DFT results

Task: estimate the ωB97X-D3(BJ) result for gaseous SiF3(OCH2CF3)⁺ (doublet, cation of: trifluoro(2,2,2-trifluoroethoxy)silane).
Answer: centre-to-ligand Si–F distance 1.552 Å, silicon–oxygen distance 1.706 Å, minimum bond angle θ(F–Si–F) 113 degrees, largest F–Si–F bond angle 114 degrees, θ_min(F–Si–O) 105 degrees and largest F–Si–O bond angle 106 degrees

Task: estimate the ωB97X-D3(BJ) result for the TS for the homogeneous vapor-phase exchange of ligands that converts TiF4 and SiH2Cl2 into TiClF3 and SiH2ClF (singlet-state reaction).
Answer: length of the forming Si–F bond 1.79 Å and Mayer bond index for the forming Si-F bond 0.62

Task: estimate the ωB97X-D3(BJ) result for the gas-phase TS connecting the reactants HF and SiCl(OSiH3)3 with the products HCl and SiF(OSiH3)3 (singlet path; second reactant: a molecular model of a chloride; surface modeled: silica).
Answer: length of the forming Si–F bond 1.94 Å and Mayer bond index for the forming Si-F bond 0.55

Q: What does ωB97X-D3(BJ) give for the gas-phase reaction Si(CH3)3(N(CH3)2) + SiF(OSiH3)3 → SiF(CH3)3 + Si(OSiH3)3(N(CH3)2) (second reactant: a molecular model of a fluoride; surface modeled: silica)?
A: The d(Si–F) of the new bond in the first product is 1.62 Å, the MBO of the newly formed Si–F bond in product 1 is 1.07, the first product's Hirshfeld charge on silicon is 0.45 e, the d(Si–N) of the new bond in the second product is 1.69 Å, the Mayer bond order between the newly bonded Si and N atoms in the second product is 1.21 and the partial atomic charge (Hirshfeld) of the reaction-center Si in product 2 is 0.57 e.

Task: estimate the ωB97X-D3(BJ) result for gaseous SiF2(NEtMe)⁺ (singlet, cation of: (ethylmethylamido)difluorosilicon).
Answer: centre-to-ligand Si–F distance 1.542 Å, silicon–nitrogen distance 1.614 Å, ∠F–Si–F 115 degrees and θ(F–Si–N) 123 degrees

Task: estimate the PBE0-D3(BJ) result for gaseous SiF3(OPh).
Answer: d_Si-F (central atom-ligand bond) 1.570 Å, d_Si-O (central atom-ligand bond) 1.603 Å, IAO charge on the central Si 2.08 e and Bader partial charge on the Si centre 3.33 e

Task: estimate the ωB97X-D3(BJ) result for the precursor complex in the gas-phase ligand metathesis of WOF4 with SiH2Cl2 giving WOClF3 and SiH2ClF (S = 0).
Answer: Si-F internuclear distance for the bond formed in going from reactants to products 2.91 Å and Si-F Mayer bond order (bond formed by the reaction) 0.03

Task: estimate the ωB97X-D3(BJ) result for gaseous SiF3(OiPr) (name: trifluoro(isopropoxy)silane).
Answer: centre-to-ligand Si–F distance 1.573 Å, silicon–oxygen distance 1.598 Å, minimum bond angle θ(F–Si–F) 106 degrees, largest F–Si–F bond angle 109 degrees, θ_min(F–Si–O) 109 degrees and largest F–Si–O bond angle 113 degrees